Calculated properties

[r2SCAN+rVV10] Ag₂CoSc₆ in Amm2, No. 38, neutral silver monovacancy, 27 atoms per supercell: density of states within about 0.4 eV of the Fermi level = 1.335 states/eV per atom
[r2SCAN+D3(BJ)-ATM] CdHg2Se2Te in Cmc21 (remark: doubtful: the gap is so narrow that the bands may be crossed or inverted): calculated smallest direct gap = 0.038 eV
[r²SCAN] Pb₇S₃Se₄ in C2/m, No. 12 (remark: doubtful): hole mass (harmonic mean over directions) = 0.145 m_e
[PBEsol] AlMo₅Nb₆ in C2/m, No. 12, titanium on the niobium site (next to 2 Al, 6 Mo and 6 Nb), 1 out of 12: substitution energy = -0.19 eV